compound; symmetry; system; functional; specific surface energy [J/m^2]
Ta6Mo5Co; Immm; (001) surface, 20.2 Å film; r2SCAN+rVV10; 3.36
HgZn3S3Se; R3m; (11-20) surface, 9.8 Å film; HSE; 0.31